[RPBE + defect scattering theory] Ti5Si3 [P63/mcm], interstitial C next to a vacancy of Ti, vacancy on the 4d Ti site (remark: not checked against measurements; only the initial slope, as a whole at.% may add far less; only metastable, as the same atoms are lower as a pair): isotropic average of the dilute-limit defect resistivity per at.% = 122 μΩ cm per at.%
[RPBE + defect scattering theory] Al6Re [#63], C_i-V_Al, V_Al on Wyckoff 8f (remark: not checked against measurements; only the initial slope, as a whole at.% may add far less): isotropic average of the dilute-limit defect resistivity per at.% = 122 μΩ cm per at.%